DFT results

With CCSD(T)//ωB97X-D3(BJ), we obtain for the gas-phase dissociative electron attachment e⁻ + Ti(OiPr) → Ti + OiPr⁻ (remark: not checked against measurements; a ground state's spin is unsure) a minimum energy thermochemically required for the reaction at 0 K of 2.18 eV.
Calculations on the gas-phase DEA process e⁻ + Hf(OH) → Hf + OH⁻ with B2GP-PLYP-D3(BJ)//ωB97X-D3(BJ) (remark: not checked against measurements; an atom's spin-orbit lowering may be too small) yield a minimum energy thermochemically required for the reaction at 0 K of 3.94 eV.
Calculations on the gas-phase ion-pair formation e⁻ + WClBr2 → WBr2⁺ + Cl⁻ + e⁻ with r2SCAN-D4//ωB97X-D3(BJ) (remark: not checked against measurements) yield a minimum energy thermochemically required for the reaction at 0 K of 8.69 eV.
Calculations on the gas-phase dissociative ionization e⁻ + RhCp(CNMe) → RhCp⁺ + CNMe + 2 e⁻ (CNMe: methyl isocyanide) with PBE0-D3(BJ)//ωB97X-D3(BJ) (remark: not checked against measurements; a ground state's spin is unsure) yield a minimum energy thermochemically required for the reaction at 0 K of 8.53 eV.